Crystal; Symmetry; Case; Functional; Remark; E_surf [J m⁻²]
TlLuTe2; R-3m; (10-17) surface; r²SCAN; -; 0.30
K3SbTe3 (211); No. 198; -; r2SCAN+rVV10; perhaps lowered by a distortion; 0.33
Y4RhAg (111); No. 216; -; r2SCAN+rVV10; -; 1.19
NiAs-type palladium monotelluride (10-11); -; -; r²SCAN; -; 0.42